Calculated properties

optB88-vdW predicts that YNbAs2Cl2 (space group P-6m2) (on the lattice of BiNbAs2Cl2) has an electronic density of states near the Fermi level (within about 0.2 eV) of 0.765 states/eV per atom.
revPBE gives L12 Pt3Ag an electronic density of states near the Fermi level (within about 0.2 eV) of 0.936 states/eV per atom and a ⟨v_F⟩ of 4.194 10⁵ m/s.
DFT-PBEsol gives Ti4C3N (space group Pm-3m) an electronic density of states near the Fermi level (within about 0.2 eV) of 0.221 states/eV per atom.
DFT-PBEsol predicts that hexagonal Zr2CrN (space group P63/mmc, #194) has an electronic density of states near the Fermi level (within about 0.2 eV) of 0.610 states/eV per atom, a spin polarization near E_F of -0.73 % and a highest spin magnetic moment among all atomic sites of 2.254 μ_B.
vdW-DF-cx gives orthorhombic In2Ga2AsP3 (space group Imm2, #44) (external pressure of 0.5 GPa) an electronic density of states near the Fermi level (within about 0.2 eV) of 0.360 states/eV per atom.
DFT-PBE predicts that PtNiAl2 (space group Pmn21) (-3% biaxial strain in the (100) plane) has an electronic density of states near the Fermi level (within about 0.2 eV) of 0.329 states/eV per atom, an E_strained − E_unstrained of 17.07 meV atom⁻¹ and an average in-plane stress (tensile positive) of -7.041 GPa.
DFT-r2SCAN gives tetragonal CaCu2Si2 (space group I4/mmm, #139) an electronic density of states near the Fermi level (within about 0.2 eV) of 0.287 states/eV per atom.
DFT-PBE gives tetragonal RuPt4 (space group I4/mmm, #139) ((001) biaxial strain, ε = +1.5%) (remark: doubtful) an electronic density of states near the Fermi level (within about 0.2 eV) of 1.312 states/eV per atom and an E_strained − E_unstrained of 7.215 meV atom⁻¹.
revTPSS predicts that Ti2TaAl3 (space group Pmmm) (+3% biaxial strain in the (100) plane) has an electronic density of states near the Fermi level (within about 0.2 eV) of 0.679 states/eV per atom.
TPSS predicts that trigonal TiTaNbC3 (space group P3m1, #156) (fixed VTaNbC3 cell) has an electronic density of states near the Fermi level (within about 0.2 eV) of 0.312 states/eV per atom.
DFT-r2SCAN gives rhombohedral ReSSe (space group R3m, #160) an electronic density of states near the Fermi level (within about 0.2 eV) of 0.670 states/eV per atom and a ⟨v_F⟩ of 3.632 10⁵ m/s.
optB88-vdW predicts that rhombohedral PbGeCTe (space group R3m, #160) (remark: doubtful) has an electronic density of states near the Fermi level (within about 0.2 eV) of 0.139 states/eV per atom.
revPBE predicts that PtCoO2 delafossite ((11-20) biaxial strain, ε = +0.75%) has an electronic density of states near the Fermi level (within about 0.2 eV) of 0.184 states/eV per atom and a ⟨v_F⟩ of 5.852 10⁵ m/s.
DFT-r2SCAN gives cubic AgZn (space group Pm-3m, #221) (fixed MnZn cell) an electronic density of states near the Fermi level (within about 0.2 eV) of 0.223 states/eV per atom and a ⟨v_F⟩ of 15.54 10⁵ m/s.
PW91 gives tetragonal La2TiFeO6 (space group P4/mmm, #123) an electronic density of states near the Fermi level (within about 0.2 eV) of 0.304 states/eV per atom, a spin polarization near E_F of -44.71 % and a highest spin magnetic moment among all atomic sites of 3.154 μ_B.
PBEsol+SOC gives cubic tungsten trisulfide (WS3) (space group Pm-3m, #221) an electronic density of states near the Fermi level (within about 0.2 eV) of 0.657 states/eV per atom and a ⟨v_F⟩ of 5.180 10⁵ m/s.
DFT-PBE predicts that monoclinic CoPt2PdSi4 (space group Pm, #6) ((100)-plane biaxial strain: +2%, cell clamped out of plane) has an electronic density of states near the Fermi level (within about 0.2 eV) of 0.328 states/eV per atom, an E_strained − E_unstrained of 13.08 meV atom⁻¹ and an average in-plane stress (tensile positive) of 6.997 GPa.
DFT (LDA) gives trigonal AgCu2Au (space group P3m1, #156) ((10-10)-plane biaxial strain: +2.4%, cell clamped out of plane) an electronic density of states near the Fermi level (within about 0.2 eV) of 0.286 states/eV per atom and a ⟨v_F⟩ of 11.60 10⁵ m/s.
DFT-PBEsol gives tetragonal Sn2Cd2Se3Te (space group P4/mmm, #123) (fixed Sn2Ge2Se3Te cell) an electronic density of states near the Fermi level (within about 0.2 eV) of 0.191 states/eV per atom.
rev-vdW-DF2 predicts that rhombohedral HfSiCN (space group R3m, #160) has an electronic density of states near the Fermi level (within about 0.2 eV) of 0.253 states/eV per atom and a ⟨v_F⟩ of 6.503 10⁵ m/s.
DFT-PBEsol gives hexagonal WPb2 (space group P6222, #180) ((0001) biaxial strain, ε = -2%) an electronic density of states near the Fermi level (within about 0.2 eV) of 0.563 states/eV per atom, an E_strained − E_unstrained of 8.305 meV atom⁻¹ and an average in-plane stress (tensile positive) of -3.376 GPa.
DFT-PBEsol gives MnAu (space group Pm-3m) (remark: not the ground state) an electronic density of states near the Fermi level (within about 0.2 eV) of 0.608 states/eV per atom, a ⟨v_F⟩ of 6.208 10⁵ m/s, a spin polarization near E_F of -48.35 % and a highest spin magnetic moment among all atomic sites of 3.729 μ_B. In the lab, MnAu (phase not stated) shows an ordered moment of 4.6 μB (for Mn, neutron diffraction).
AM05 predicts that rhombohedral Co2Ni3Cu2 (space group R3m, #160) ((0001) biaxial strain, ε = -3%) has an electronic density of states near the Fermi level (within about 0.2 eV) of 0.979 states/eV per atom, a spin polarization near E_F of -62.63 % and a highest spin magnetic moment among all atomic sites of 1.678 μ_B.
vdW-DF predicts that trigonal TaNbS3Se (space group P3m1, #156) has an electronic density of states near the Fermi level (within about 0.2 eV) of 0.885 states/eV per atom.
rSCAN gives monoclinic Ni3Te2 (space group P21/m, #11) ((001) biaxial strain, ε = +1%) an electronic density of states near the Fermi level (within about 0.2 eV) of 0.772 states/eV per atom.
DFT-PBEsol gives FeB4 (space group Pnnm) (-1.5% biaxial strain in the (010) plane) an electronic density of states near the Fermi level (within about 0.2 eV) of 0.314 states/eV per atom, an E_strained − E_unstrained of 5.660 meV atom⁻¹ and an average in-plane stress (tensile positive) of -8.662 GPa.
DFT-r2SCAN gives rhombohedral LuFe2O4 (space group R-3m, #166) (without spin polarization) an electronic density of states near the Fermi level (within about 0.2 eV) of 0.588 states/eV per atom.
r2SCAN+rVV10 predicts that Sc2AlP3 (space group P-6m2) has an electronic density of states near the Fermi level (within about 0.2 eV) of 0.158 states/eV per atom.
DFT-PBE gives Si2NbTa2C5 (space group Imm2) an electronic density of states near the Fermi level (within about 0.2 eV) of 0.202 states/eV per atom.
DFT-r2SCAN predicts that hexagonal Lu8Te (space group P-62m, #189) (-3% [11-20] uniaxial strain, lateral dimensions fixed) has an electronic density of states near the Fermi level (within about 0.2 eV) of 0.836 states/eV per atom, an E_strained − E_unstrained of 8.484 meV atom⁻¹ and an applied uniaxial stress (σ > 0 for tension) of -3.263 GPa.
DFT (LDA) predicts that hexagonal GaC6 (space group P6/mmm, #191) has an electronic density of states near the Fermi level (within about 0.2 eV) of 0.281 states/eV per atom.
r2SCAN+rVV10 predicts that Zr2MoN3 (space group P-3m1) has an electronic density of states near the Fermi level (within about 0.2 eV) of 0.475 states/eV per atom.